First-principles data

| crystal | symmetry | system | functional | result |
|---|---|---|---|---|
| BaGd2Se4 | Pnma | at 600 K | r2SCAN+rVV10 | median speed (heat carriers along the best direction) 1.3 km/s; median lifetime (heat carriers along the best direction) 4.7 ps |
| NaWO3 | Pm-3m | - | r2SCAN+U | magnetic moment 0.00 μB per atom |